| Crystal | System | Theory | Remark | Result |
|---|---|---|---|---|
| perovskite KNbO3 | (110) film at +2% biaxial strain, space group Cm, pseudocubic axes a ≤ b, single domain at 0 K and fixed strain | LDA | the same calculation in r2SCAN+rVV10 missed its lab check; functionals give different space groups; seems to include a switch that may be irreversible; the cell is polar, so this may be a frozen ferroelectric's response; one mode may be slightly unstable | ΔD/(ε0 ΔE) normal to the film between E = ±1 MV/cm 307; induced out-of-plane polarisation at a field of 1 MV/cm, in the stiffer sense 26.55 μC/cm²; capacitive energy density at 1 MV/cm (E ⊥ film plane, stiffer bias direction) 4.79 J/cm³ |
| TiO₂ (anatase, 16 f.u.) with Ti partially replaced by 1 Gd and 1 Ta | lowest-energy configuration in the search, zero-stress geometry, symmetry P1, a ≤ b along the parent anatase axes, single-domain crystal at constant strain, 0 K | LDA | the same calculation in r2SCAN+rVV10 missed its lab check; the cell is polar, so this may be a frozen ferroelectric's response | secant permittivity along a between ±1 MV/cm 72.1; a-axis polarisation induced by a field of 1 MV/cm in the less polarisable sense 5.23 μC/cm²; energy-storage density W at E = 1 MV/cm (E ∥ a, stiffer sense) 2.40 J/cm³; ΔPa at E = 1 MV/cm (softer polarity) 7.36 μC/cm²; energy storage density at 1 MV/cm along the a axis, in the softer sense 2.87 J/cm³ |
| 8-formula-unit perovskite SrZrO₃ cell containing 1 Sc in place of Zr and 1 H on interstitial sites | lowest-energy config. found, stress = 0, SG P1, pseudocubic a ≤ b ≤ c, single domain, 0 K, const. strain | r²SCAN+rVV10 with PBEsol's Born charges and ε∞ | not checked against measurements; the cell is polar, so this may be a frozen ferroelectric's response | ΔD/(ε0 ΔE) along c between E = ±1 MV/cm 34.7; electric polarisation induced by a 1 MV/cm field in the less polarisable sense of the c axis 2.98 μC/cm²; stored energy density at 1 MV/cm along c (stiffer field polarity) 1.48 J/cm³; P(1 MV/cm) − P(0) along c in the softer sense 2.98 μC/cm²; Wst at 1 MV/cm (field along the softer of ±c) 1.49 J/cm³ |
| cell of 16 MgO formula units in the NaCl structure with 8 Zn substituting for Mg | single SQS realization, relaxed to zero stress then held at constant strain, P1 symmetry, a ≤ b ≤ c in the pseudocubic frame, monodomain state at 0 K | GGA-PBEsol | not checked against measurements; r2SCAN+rVV10 misses the rise in permittivity seen in real (Be,Mg)O films | ΔD/(ε0 ΔE) along c between E = ±1 MV/cm 16.3; Pc(Ec = 1 MV/cm) − Pc(0) for a field along c 1.36 μC/cm²; energy storage density at 1 MV/cm along c 0.68 J/cm³ |
| rutile TiO₂ codoped with 1 In_Ti and 1 Ta_Ti per 16 f.u. | energetically preferred among the configurations studied, no residual stress, space group No. 8 (Cm), a ≤ b (ideal rutile host axes), monodomain at 0 K with strain held fixed | r²SCAN+rVV10 with PBEsol's Born charges and ε∞ | this method missed its lab check; the rutile cell can't hold a distortion that may lower it; functionals disagree on how polar it is; the cell is polar, so this may be a frozen ferroelectric's response; undoped rutile TiO2 comes out much too soft | εr along b between E = −1 and +1 MV/cm 198; polarisation response to a 1 MV/cm field along b, in the less polarisable sense 17.41 μC/cm²; energy-storage density W at E = 1 MV/cm (E ∥ b, stiffer polarity) 6.93 J/cm³; b-axis polarization induced by a 1 MV/cm field of the softer polarity 17.47 μC/cm²; energy storage density at 1 MV/cm along b, in the softer direction 6.93 J/cm³ |
| BaTiO₃–BaZrO₃ perovskite superlattice with (001) orientation | 1 and 1 cation planes in turn, stress-free, space group Amm2, pseudocubic axes a ≤ b, single domain at 0 K and fixed strain | GGA-PBEsol | the same calculation in r2SCAN+rVV10 missed its lab check; the cell is polar, so this may be a frozen ferroelectric's response; its symmetry isn't settled | finite-field dielectric constant along the stacking direction between ±1 MV/cm 62.0; electric-field-induced polarisation along the stacking direction at 1 MV/cm 5.40 μC/cm²; dielectric energy density under a field of 1 MV/cm applied normal to the layers 2.67 J/cm³ |
| perovskite BaTiO₃:Ce (1 Ce_Ti per 8 f.u.) | zero-stress R3m structure, apc ≤ bpc ≤ cpc, single domain, fixed strain, T = 0 K | GGA-PBEsol | the same calculation in r2SCAN+rVV10 missed its lab check; the cell is polar, so this may be a frozen ferroelectric's response | ΔD/(ε0 ΔE) along c between E = ±1 MV/cm 34.4; electric polarisation induced by a 1 MV/cm field in the less polarisable sense of the c axis 2.77 μC/cm²; stored energy density at 1 MV/cm along c (stiffer field polarity) 1.37 J/cm³; P(1 MV/cm) − P(0) along c in the softer sense 3.15 μC/cm²; Wst at 1 MV/cm (field along the softer of ±c) 1.62 J/cm³ |
| perovskite-phase BaTiO₃ with 1 indium and 1 tantalum co-substituted for titanium in every 8 formula units | single-domain Cm phase, lowest-energy configuration sampled, clamped at its stress-free lattice, 0 K, pseudocubic axes ordered a ≤ b ≤ c | LDA | the same calculation in r2SCAN+rVV10 missed its lab check; seems to include a switch that may be irreversible; the cell is polar, so this may be a frozen ferroelectric's response | εr along b between E = −1 and +1 MV/cm 176; polarisation response to a 1 MV/cm field along b, in the less polarisable sense 5.28 μC/cm²; energy-storage density W at E = 1 MV/cm (E ∥ b, stiffer polarity) 2.47 J/cm³; b-axis polarization induced by a 1 MV/cm field of the softer polarity 25.78 μC/cm²; energy storage density at 1 MV/cm along b, in the softer direction 2.95 J/cm³ |
| perovskite CaTiO3 with 1 Bi for Ca and 1 Sc for Ti in 8 formula units | one quasi-random cell, stress-free, space group P1, pseudocubic axes a ≤ b ≤ c, single domain at 0 K and fixed strain | r²SCAN+rVV10 with PBEsol's Born charges and ε∞ | this method missed its lab check; the perovskite cell's tilts and polarity may come from its cation order; functionals disagree on how polar it is; seems to include a switch that may be irreversible; the cell is polar, so this may be a frozen ferroelectric's response; r2SCAN+rVV10 overestimates undoped CaTiO3's permittivity | εr along b between E = −1 and +1 MV/cm 161; polarisation response to a 1 MV/cm field along b, in the less polarisable sense 10.29 μC/cm²; energy-storage density W at E = 1 MV/cm (E ∥ b, stiffer polarity) 4.66 J/cm³; b-axis polarization induced by a 1 MV/cm field of the softer polarity 18.01 μC/cm²; energy storage density at 1 MV/cm along b, in the softer direction 6.34 J/cm³ |
| perovskite KTaO3 | (111) film at +2% biaxial strain, space group Cm, pseudocubic axes a ≤ b ≤ c, single domain at 0 K and fixed strain | GGA-PBEsol | the same calculation in r2SCAN+rVV10 missed its lab check; functionals disagree on how polar it is; seems to include a switch that may be irreversible; the cell is polar, so this may be a frozen ferroelectric's response; the soft mode is very sensitive to the pseudopotentials | ΔD/(ε0 ΔE) normal to the film between E = ±1 MV/cm 267; induced out-of-plane polarisation at a field of 1 MV/cm, in the stiffer sense 20.31 μC/cm²; capacitive energy density at 1 MV/cm (E ⊥ film plane, stiffer bias direction) 8.05 J/cm³ |
| cell of 16 MgO formula units in the NaCl structure with 8 Be substituting for Mg | lowest-energy arrangement found, stress-free, space group I41/a, pseudocubic axes with a ≤ b ≤ c, single domain at 0 K, clamped strain | GGA-PBEsol | not checked against measurements; the rock-salt cell is probably only metastable; the rock-salt cell is far from its ideal form; r2SCAN+rVV10 misses the rise in permittivity seen in real (Be,Mg)O films | ΔD/(ε0 ΔE) along c between E = ±1 MV/cm 8.83; Pc(Ec = 1 MV/cm) − Pc(0) for a field along c 0.69 μC/cm²; energy storage density at 1 MV/cm along c 0.35 J/cm³ |
| perovskite BaTiO3 with 1 Ca for Ba and 1 Zr for Ti in 8 formula units | one quasi-random cell, stress-free, space group R3m, pseudocubic axes a ≤ b ≤ c, single domain at 0 K and fixed strain | LDA | the same calculation in r2SCAN+rVV10 missed its lab check; the field probably drives it into or near another form; the cell is polar, so this may be a frozen ferroelectric's response | ΔD/(ε0 ΔE) along c between E = ±1 MV/cm 102; electric polarisation induced by a 1 MV/cm field in the less polarisable sense of the c axis 5.45 μC/cm²; stored energy density at 1 MV/cm along c (stiffer field polarity) 2.57 J/cm³; P(1 MV/cm) − P(0) along c in the softer sense 12.37 μC/cm²; Wst at 1 MV/cm (field along the softer of ±c) 8.09 J/cm³ |
| perovskite SrTiO3 with 4 Ba for Sr in 8 formula units | one quasi-random cell, (111) film clamped to the lattice of SrRuO3, space group Cc, pseudocubic axes a ≤ b ≤ c, single domain at 0 K and fixed strain | LDA | the same calculation in r2SCAN+rVV10 missed its lab check; for one orientation of the dopants; seems to include a switch that may be irreversible; the cell is polar, so this may be a frozen ferroelectric's response; omits the quantum motion that keeps real SrTiO3 non-polar | ΔD/(ε0 ΔE) normal to the film between E = ±1 MV/cm 303; induced out-of-plane polarisation at a field of 1 MV/cm, in the stiffer sense 12.25 μC/cm²; capacitive energy density at 1 MV/cm (E ⊥ film plane, stiffer bias direction) 4.97 J/cm³ |
| Ruddlesden-Popper phase Sr₅Ti₄O₁₃ with 2 La-for-Sr and 2 Na-for-Sr substitutions per 2 formula units | lowest-energy arrangement found, stress-free, space group P1, axes of the ideal Ruddlesden-Popper cell with a ≤ b, single domain at 0 K, clamped strain | r²SCAN+rVV10 with PBEsol's Born charges and ε∞ | this method missed its lab check; its symmetry isn't settled | εr along b between E = −1 and +1 MV/cm 109; polarisation response to a 1 MV/cm field along b, in the less polarisable sense 9.37 μC/cm²; energy-storage density W at E = 1 MV/cm (E ∥ b, stiffer polarity) 4.26 J/cm³ |